Simulation summary

Formula & Symmetry & System & Functional & Work function φ [eV] \\
\hline
Pt2In & I41/amd & (001) surface & r2SCAN & 4.46 \\
ScTcSn$_{4}$ & I4/mcm & (001) face & r2SCAN & 3.10 \\
Fe$_{3}$Co$_{7}$ & C2/m & (31$\bar{2}$) face & r2SCAN & 4.86 \\
Fe$_{5}$Al$_{6}$ & Immm & (123) face & r²SCAN+rVV10 & 4.65 \\
TbAl$_{2}$Ge$_{2}$ & P$\bar{3}$m1 & (10$\bar{1}$3) face & r²SCAN+rVV10 & 4.17 \\
Ni$_{7}$PdGe$_{8}$ & P$\bar{1}$ & (02$\bar{1}$) face, spin-unpolarized & r2SCAN & 4.87 \\
Mg$_{2}$RhGe & P6$_{3}$/mmc & (0001) face & r2SCAN & 2.72 \\
Tm2MgGe2 & P4/mbm & (210) surface & r2SCAN & 4.08 \\
Ni3S2 & R32 & (10-14) surface, no spin & r2SCAN & 5.17 \\
ZrPdGe & Pnma & (210) face & r2SCAN & 4.29 \\
Sc2OsPt & Fm-3m & (331) surface & r²SCAN+rVV10 & 4.00 \\
FeCo$_{4}$Al & C2/m & (310) face & r2SCAN & 4.76 \\
HfFeAl & Cmcm & (011) surface & r2SCAN & 3.82 \\
Pt$_{3}$Au$_{2}$ & R$\bar{3}$m & (0001) face & r2SCAN & 5.33 \\
Sc$_{2}$RhAl & P4/mmm & (101) face & r2SCAN & 3.46 \\
Hg$_{6}$Tl & P4/mmm & (100) face & r2SCAN & 4.01 \\
Ti$_{2}$Si & I4/mcm & (111) face & r2SCAN & 3.92 \\
Hf$_{4}$NbN$_{5}$ & I4/m & (310) face & r2SCAN & 2.23 \\
ScV$_{2}$Al$_{4}$ & I4/mmm & (001) face & r2SCAN & 3.68 \\
GdSn & Cmcm & (101) face & r2SCAN & 3.89 \\
Nb$_{3}$C$_{2}$ & Fddd & (102) face & r2SCAN & 3.61 \\
MnP-type WP & Pnma & (102) surface & PBEsol & 4.94 \\
Sc$_{3}$TlB & Pm$\bar{3}$m & (110) face & r2SCAN & 2.90 \\
PtAu2Sn4 & C2/m & (10-1) surface & r²SCAN+rVV10 & 4.48 \\
SbTe$_{3}$ & P4/mmm & (001) face & r²SCAN+rVV10 & 4.15 \\
Ta$_{2}$PtBe$_{2}$ & P4/mbm & (310) face & r2SCAN & 4.59 \\
HfIr$_{2}$Zn & Fm$\bar{3}$m & (331) face & r2SCAN & 4.47 \\
LaMg3Ir & P21/m & (011) surface & r2SCAN & 3.01 \\
HfZn & Pm-3m & (111) surface & r²SCAN+rVV10 & 4.09 \\
Sc$_{4}$CoNi$_{2}$ & R$\bar{3}$m & (0001) face & r2SCAN & 2.73 \\
TaNiB$_{2}$ & Pnma & (001) face, spin-unpolarized & r2SCAN & 4.86 \\
Ti$_{3}$N$_{2}$ & R$\bar{3}$c & (11$\bar{2}$6) face & r2SCAN & 3.20 \\